First-principles data

The initial uptake of bis(ethylbenzene)molybdenum after the inhibitor acetic acid (100 Pa; a layer with a one-molecule gap in each cell wherever it stays) on bare Mo(110) as against amorphous SiO₂ with 4.1 × 10¹⁴ OH/cm² (P_prec = 10 Pa) was studied in transition-state theory on optB88-vdW//r2SCAN+rVV10 (no better than guessing on published processes) (remark: r2SCAN+rVV10 missed its lab check on sticking probabilities; first steps on ideal surfaces, not a film's selectivity; one patch of a glass that a learned potential made; the slab has a lower form; this approach missed its lab check on selectivity; uptake on SiO2 is rough), where its log10 of the uptake rate on Mo(110) over that on SiO2 (150 °C) equals 18.1.